## GeSe, sheet, +0.8% uniaxial strain in its plane, at right angles to a shortest lattice vector
PBEsol results
remark: doubtful: the k-points may have missed a band edge, or a crossing of bands
electron effective mass m*: 0.31 m0

## ZnMgSe$_2$ (P3m1, trigonal)
PBEsol results
E$_{form}$: -0.92 eV atom⁻¹

## zinc-blende GaAs (F-43m), +3% shear strain between [110] and [001]
LDA results
reciprocal of the direction-averaged inverse hole effective mass: 0.060 m0
elastic strain energy: 3.561 meV per atom
shear stress: 1.695 GPa
observed: unstrained GaAs (F-43m): hole mass 0.45 m_e (valence band mass)

## Mg$_2$CaSb$_2$ (P$\bar{3}$m1, trigonal)
PBEsol results
ε(0): 16.9

## TiCoRuSi$_6$ (Imm2, orthorhombic)
PBE results
E$_{form}$: -0.40 eV atom⁻¹

## TaNbV2N4 (Pmm2), +2% biaxial strain in the (001) plane
PBEsol results
maximum first-shell N–neighbour separation r$_{max}$: 2.186 Å
strain perpendicular to the (001) plane: -1.085 %

## NbLi$_6$AsO$_8$ (P2, monoclinic)
PBEsol results
a-axis length: 5.005 Å
b-axis lattice constant: 5.937 Å
c: 5.079 Å
theoretical density: 3.932 g cm⁻³
average nearest-neighbor distance ⟨d$_{NN}$⟩: 1.931 Å
β (conventional cell): 109.2 deg

## HfWO4 (P4/mmm)
PET-MAD-S 1.6 (machine-learned potential) results
remark: without LO-TO splitting
highest optical phonon frequency at Γ: 683 cm^-1